Computed values

| Crystal | Symmetry | Case | Theory | Remark | Result |
|---|---|---|---|---|---|
| cubic Ir | Fm-3m, #225 | Cu_Ir + C_i defect complex, 108-site cell, d_pair = 2.04 Å, 4 host neighbors in common, CN(C–Ir) = 5 | r2SCAN | - | relaxation volume difference ΔΩ_rel (pair minus sum of isolated defects) -0.5 Å3; largest shift in position of any host atom 0.10 Å; partial charge on copper from Bader analysis 0.46 e; minimum Cu-Ir distance 2.65 Å; Cu off-site displacement 0.12 Å; partial charge on carbon from Bader analysis -0.64 e |
| gas-phase protolysis Co(tmeda)Cl2 + HCOOH → Co(tmeda)(HCOO)Cl + HCl | - | tmeda: tetramethylethylenediamine | PBE0-D3(BJ)//ωB97X-D3(BJ) | the same calculation in ωB97M-V missed its lab check on transition metals' reaction enthalpies | ΔH_r(T = 298 K) 33.3 kJ mol⁻¹ |